First-principles data

Formula, Symmetry, Theory, Reflectance (450 nm) [%], Reflectance (550 nm) [%], Reflectance (633 nm) [%], Reflectance (650 nm) [%]
YSc₄Ni₅ intermetallic, "P4/mmm, no. 123", r²SCAN, 38, 36, 43, 46
V₂Mn intermetallic, "I4/mmm, no. 139", r²SCAN, 59, 60, 60, 59